DFT results

We ran r²SCAN on monoclinic Hf2Pt2ZnHg (space group C2/m, No. 12) and found that its formation enthalpy is -0.8 eV atom⁻¹.
We ran rSCAN on elpasolite Cs2LiLuCl6 (remark: doubtful: it includes the strain energy of another functional's geometry) and found that its formation enthalpy is -2.4 eV atom⁻¹.
We ran optB88-vdW on monoclinic HfSn2Se6 (space group C2/m, No. 12) (remark: doubtful: it includes the strain energy of another functional's geometry) and found that its formation enthalpy is -0.6 eV atom⁻¹.
When Hf2PdAg (space group Fm-3m) is calculated with optB86b-vdW (remark: doubtful: it includes the strain energy of another functional's geometry), the formation enthalpy is -0.3 eV atom⁻¹.
When half-Heusler HfRhSb is calculated with rSCAN, the formation enthalpy is -1.0 eV atom⁻¹.
When cubic TaPtAl (space group F-43m, No. 216) is calculated with DFT-LDA, the formation enthalpy is -0.7 eV atom⁻¹.
We ran HSE on Sc2Cu3Ga (space group R-3m) (remark: doubtful: it includes the strain energy of another functional's geometry) and found that its formation enthalpy is -0.4 eV atom⁻¹.
We ran HSE on TiZn3 (space group P63/mmc) (remark: doubtful: it includes the strain energy of another functional's geometry) and found that its formation enthalpy is -0.2 eV atom⁻¹.
When monoclinic Cu2Ga2SeS3 (space group C2, No. 5) is calculated with PET-OMAD-S (machine-learned potential), the formation enthalpy is -0.6 eV atom⁻¹.
When Ti3TaMoAl (space group I4/mmm) is calculated with GGA-PBEsol, the formation enthalpy is -0.1 eV atom⁻¹.
When tetragonal Hf4NiSi (space group I422, No. 97) is calculated with r²SCAN, the formation enthalpy is -0.5 eV atom⁻¹.
When tetragonal W5TaAl2 (space group P-4m2, No. 115) is calculated with r2SCAN+SOC, the formation enthalpy is -0.1 eV atom⁻¹.